Ni4PtFe3 (space group C2/m), -4.5% biaxial strain in the (010) plane, other dimensions held | PBEsol+DMFT | largest screened d-shell local moment in the paramagnetic phase: 1.970 Bohr magnetons | maximum equal-time d-shell moment: 2.433 Bohr magnetons
δ-Pd2Al3 (space group P-3m1), +1% uniaxial strain along [1-100] | CHGNet 0.3.0 (machine-learned potential) | cell volume per atom: 16.3 Å3/atom
MoTaNb2 (space group Fm-3m) | r2SCAN meta-GGA | bulk modulus: 206 GPa
NiPt2Ti3Si3 (space group Cc) | revTPSS | computed bandgap energy: 0.88 eV